- Zn2SbTe in P-6m2: MACE-MPA-0 (machine-learned potential) formation energy -0.01 eV per atom
- As4S3O in P1: rVV10 lowest optical phonon at the zone centre (negative if imaginary) 47.34 cm⁻¹